Simulation summary

* PdRuF6 (R-3): r2SCAN linear response, mean field T_N^MFA (linear response) 266 K
* AuF6Ru (P-1, #2): r2SCAN linear response, mean field T_N^MFA (linear response) 208 K
* β-sodium ferrite, transition: Néel: r2SCAN linear response, mean field T_N^MFA (linear response) 1437 K
* KNiF2 (P4/mmm): r2SCAN linear response, mean field T_N^MFA (linear response) 170 K
* CuI2O2Sr2 (I4/mmm, #139): r2SCAN linear response T_N^MFA (linear response) 384 K
* perovskite potassium nickel trifluoride (Pm-3m, #221), transition: Néel: PBE+U linear response, mean field T_N^MFA (linear response) 269 K
* CuInMnTe3 (Cm, #8): r2SCAN linear response, mean field T_N^MFA (linear response) 103 K
* Li2ReO3 (C2/m): r2SCAN linear response, mean field T_N^MFA (linear response) 1266 K
* AlCrF6Tl2 (I4/mmm, #139), transition: Néel: r2SCAN linear response, mean field T_N^MFA (linear response) 57 K
* Fe3Lu2Si (P6_3/mmc, #194), transition: Néel: PBE linear response, mean field T_N^MFA (linear response) 957 K
* vanadium phosphorus trisulfide (VPS3) (R-3, #148), transition: Néel: PBE+U linear response, mean field T_N^MFA (linear response) 660 K
* F2IrO2 (Cc, #9), transition: Néel: r2SCAN linear response T_N^MFA (linear response) 518 K, Weiss constant θ from linear-response J_ij -525 K, spin-wave bandwidth (linear response) 135 meV, magnon velocity v_m calculated by the linear-response method 54.1 km s⁻¹
* SrVHO2 (P4/mmm), transition: Néel: r2SCAN linear response, mean field T_N^MFA (linear response) 725 K
* BaMn2N2 (I4/mmm), transition: Néel: r2SCAN linear response T_N^MFA (linear response) 2428 K, Weiss constant θ from linear-response J_ij -4053 K, spin-wave bandwidth (linear response) 319 meV, magnon velocity v_m calculated by the linear-response method 80.9 km s⁻¹
* BaMnBeP2 (P42/mmc): r2SCAN linear response, mean field T_N^MFA (linear response) 982 K
* InVCl2F2 (P4/mmm): r2SCAN linear response, mean field T_N^MFA (linear response) 89 K
* iron(II) telluride (FeTe) (Cmme, #67): r2SCAN linear response, mean field T_N^MFA (linear response) 1309 K
* FeNi4O5 (I4/m, #87): r2SCAN linear response, mean field T_N^MFA (linear response) 524 K
* Cl6K2MnNi (P4/m, #83), transition: Néel: r2SCAN linear response, mean field T_N^MFA (linear response) 377 K
* F6PtRu (R-3, #148): r2SCAN linear response, mean field T_N^MFA (linear response) 365 K
* BrCl4Cs2Mn (P4/mmm, #123): r2SCAN linear response, mean field T_N^MFA (linear response) 247 K
* Ba2Sr2Os2O9 (P321), transition: Néel: r2SCAN linear response T_N^MFA (linear response) 688 K, Weiss constant θ from linear-response J_ij -876 K, spin-wave bandwidth (linear response) 132 meV, magnon velocity v_m calculated by the linear-response method 47.8 km s⁻¹
* cubic potassium cobalt fluoride, transition: Néel: r2SCAN linear response T_N^MFA (linear response) 293 K, spin-wave bandwidth (linear response) 53 meV
* FeNaSe2 (I-42d, #122): r2SCAN linear response, mean field T_N^MFA (linear response) 1322 K